dielectric-dependent range-separated hybrid r2SCAN gives iron on the nitrogen site in freestanding monolayer h-BN a stable charge state at midgap Fermi level of 0.00 e, a largest stable q (signed) of 1 e and a q<sub>min</sub> (stable charge states) of -1 e.
ωB97X-D3(BJ) predicts that the reactant complex of the gas-phase insertion MoHCp(CO)3 + SiH2 → Mo(SiH3)Cp(CO)3 (total electron spin 0) has an entropy relative to the separated reactants at 298 K and 1 bar of -145.2 J/(mol K) and an overall charge on the first reactant's atoms by Hirshfeld (stockholder) partitioning of 0.31 e.
RPBE on rescaled r2SCAN geometries predicts that a free-standing 1.18 nm diameter [110] nanowire of Os2Al3 (I4/mmm) (35 atoms per repeat, as Al21Os14) (remark: this method missed its lab check on elements' work functions; partly reconstructed from the ideal cut) has a work function of 4.18 eV.
DD-RSH-CAM predicts that Au<sub>Y</sub> in YAG (yttrium aluminum garnet) (Ia-3d, cubic) has a PL FWHM (300 K, hole capture, initial charge -2) of 0.73 eV.
ωB97M-V//ωB97X-D3(BJ) predicts that gaseous AlMe2(PH3)⁻ (in loosely held pieces, anion of: dimethyl(phosphine)aluminium) has a spin multiplicity of the ground state of 1.
hybrid DFT (HSE06) predicts that Ru<sub>i</sub> in zircon-type ZrSiO<sub>4</sub> (each chemical potential set to the energy per atom of the pure element) (remark: a lower state may be missing; an unsure finite-size correction; a hybrid suits this metal reservoir poorly; not checked against measurements) has a formation energy at the VBM for charge state +5 of -4.71 eV.
PBEsol on r2SCAN geometries predicts that Ru impurity in intermetallic ScAl (Pm-3m, cubic) (chemical potentials bounded by the elemental phases or spontaneous vacancy formation, competing compounds not considered) (remark: the same calculation in r2SCAN missed its lab check; this route is in doubt) has an activation energy for Al-vacancy-mediated diffusion at equilibrium under Sc-rich conditions, referenced to the most stable site of 3.19 eV and an Al-rich equilibrium activation enthalpy of diffusion via V_Al, with its most stable site as the zero of energy of 4.12 eV.
transition-state theory on rev-vdW-DF2 with r2SCAN+rVV10's prefactor gives an isolated Mn atom on a WSe<sub>2</sub> monolayer under 1.5% in-plane biaxial tensile strain (remark: the same calculation in r2SCAN+rVV10 missed its lab check on barriers; a closer site of lower spin may have been missed; only a scale, as the barrier is under 3 kT) a single-path hopping rate in the most favourable direction at 250 °C of 6.5e+11 s⁻¹ and a single-path hopping rate in the most favourable direction at 400 °C of 1.1e+12 s⁻¹.
r2SCAN on r2SCAN+rVV10 geometries predicts that an isolated slab with 8 metal-atom layers built from bulk ferroelectric Pca21 HfO<sub>2</sub> in the (101) orientation (polar axis [001], 36 Å² surface cell with 1 × (N substituted for O on the P+ surface, H⁺ adsorbed on the P− surface)) (remark: not checked against measurements; the bare film is only metastable) has a formation energy per surface charge pair from the bare film and NH<sub>3</sub>, with H<sub>2</sub>O as byproduct (negative values are favorable) of -0.001 eV.
PBE0-D3(BJ)/SMD//B3LYP-D4 gives the aqueous cleavage of the Si-N bond of Si(NH2)F2-N(SiH3)2 (a cluster model of silicon nitride) by H2F3⁻ (3 further explicit waters, etchant at 1 mol/L, associative path) (remark: this method missed its lab check; the change with temperature is unreliable; ωB97M-V's Si-N barriers are far below those from measured etch rates) a log10(k<sub>Eyring</sub>/s⁻¹) per bond at 80 °C with 1 mol/L etchant of 5.5.
LC-ωPBE-D3(BJ)/SMD//B3LYP-D4 predicts that the wet-etch step in which HF in water breaks the Si-O bond of the SiO<sub>2</sub> cluster model Si(OH)F<sub>2</sub>-OSiH<sub>3</sub> (no additional explicit H2O molecules, 1 mol/L etchant, associative route) (remark: this method missed its lab check; the change with temperature is unreliable) has a log10(k<sub>Eyring</sub>/s⁻¹) per bond at 80 °C with 1 mol/L etchant of -2.3.
DFT (r2SCAN) gives N on O's site next to Si on La's site in hexagonal La2O3 (P-3m1) (charge +3, at a 4-fold site of O, C1 symmetry, local vibrational mode: the highest of 5, mainly a stretch of O-N) (remark: its lab check passed, but had no case like this) a harmonic wavenumber shift Δν for ¹⁵N-for-¹⁴N substitution at the defect's nitrogen atom of -20.0 cm⁻¹ and a harmonic wavenumber shift Δν for ¹⁸O-for-¹⁶O substitution at one oxygen atom 1.37 Å from the defect's nitrogen of -25.9 cm⁻¹.
rev-vdW-DF2 predicts that an ordered monolayer of the amine C18H39N (R-NH2 → RNH2*, R = octadecyl) on pristine NiAl(110) (areal density 3.46 nm⁻², 2-molecule supercell) (remark: not checked against measurements) has a ΔE<sub>rxn</sub> per molecule (vs uncoated surface + gas, negative if favourable) of -2.24 eV, an areal reaction energy ΔE/A (uncoated surface and gas as reference, ΔE < 0 favorable) of -7.8 eV/nm² and a work function of the bare surface of 4.91 eV.
DFT (r2SCAN) gives AlN in the flat-layer P6_3/mmc-type hexagonal structure (planarity imposed), with Ga on 16.7% and La on 16.7% of cation sites (relaxed lattice parameters and positions (zero stress), one Al<sub>32</sub>Ga<sub>8</sub>La<sub>8</sub>N<sub>48</sub> SQS, no configurational averaging) (remark: not checked against measurements) a cell length a of 3.452 Å and a unit-cell dimension along the c axis of 4.581 Å.
rev-vdW-DF2 gives the step MoO<sub>2</sub>Cl<sub>2</sub>* + B* → MoO<sub>2</sub>Cl* + BCl* on Mo(110) with a preadsorbed B coverage of 23.2 nm⁻² (supercell area of 1.12 nm²) (remark: the barrier may be far too high, as the path may not begin at the reactant's lowest pose) a Cl-B bond length in the transition state (forming bond) of 2.47 Å, an imaginary frequency of the transition state (magnitude, rigid slab) of 137 cm⁻¹, a net adsorbate charge at the transition state from Bader analysis of -0.70 e and a ZPE difference between transition state and initial state of -0.04 eV.
DFT (r2SCAN) predicts that a Zn atom (bonded to 4 O; 3.22 Å from the defect) at an O vacancy with one H 3.1 Å away (charge -1; as H on metal; the missing O was bonded to 1 In, 1 Ga and 2 Zn; the metals nearest to the vacant site are In at 1.7 Å, In at 2.1 Å, Zn at 2.2 Å, Ga at 2.7 Å and Zn at 3.2 Å) in In-Ga-Zn oxide (amorphous, 1:1:2 metal atomic ratio) (remark: such values missed their lab check; a learned potential made the glass; metals trap two of the electrons, and in HSE06 such forms are almost never as stable as charge +1; includes a lasting rearrangement of the glass) has a zinc-67 quadrupolar coupling C_Q of 13.8 MHz and an asymmetry parameter of the nuclear quadrupole interaction of 0.28.